DFT results

Within HSE06, CdHg3SSeTe2 (Cm, monoclinic) (remark: doubtful: it includes the strain energy of another functional's geometry) is found to have an energy of mixing from Cd4SSeTe2 and Hg4SSeTe2 in the P-42m structure of 6.458 meV/atom.